tetragonal LaIr2Si2 (P4/nmm) / PBEsol with spin–orbit coupling / superconducting Tc (mu* = 0.10): 1.7 K / superconducting Tc (mu* = 0.16): 0.53 K